Calculated properties

Compound & Space group & Case & Theory & Static dielectric constant \\
\hline
SrO2 & I4/mmm & - & r²SCAN & 12.3 \\
RbKCaSnO4 & P2/m & (001) in-plane biaxial strain of -3% & GGA-PBEsol & 10.5 \\